Cs<sub>4</sub>PdHgSb<sub>2</sub> [C2/m, #12] | DFT-r2SCAN | formation energy per atom -0.54 eV atom⁻¹
antimony arsenide (SbAs) [P2<sub>1</sub>3, #198] | r2SCAN+rVV10 | volumetric mass density 5.80 g/cm^3 | cohesive energy (E<sub>coh</sub>) 2.89 eV atom⁻¹ [experimental value: SbAs (hexagonal, R-3m): density 6 g/cm³ (298 K)]